DFT results

NiSi2 (Fm-3m), Al on Si's site near Si on Ni's site; r2SCAN (remark: the real crystal may never be dilute in its defects); Al offset from the closest perfect-lattice Si site: 0.07 angstrom